First-principles data

## first intermediate in the aqueous cleavage of the Si-N bond of Si(NHSiH3)F2-NHSiH3 (a cluster model of silicon nitride) by F⁻ with NH4⁺, 3 further explicit waters, etchant at 1 mol/L, its parts already together, associative path; at this point: adduct
B3LYP-D4/C-PCM results
Si-N distance (bond to the leaving group): 1.742 Å

## third intermediate in the aqueous cleavage of the Si-N bond of Si(NHSiH3)(OH)2-NHSiH3 (a cluster model of silicon nitride) by HF with H3O⁺, 3 further explicit waters, etchant at 1 mol/L, its parts already together, associative path; at this point: adduct
B3LYP-D4/C-PCM results
Si-N distance (bond to the leaving group): 1.967 Å
Si-F distance (new bond): 1.637 Å
angle between the new bond and the bond to the leaving group: 87 degrees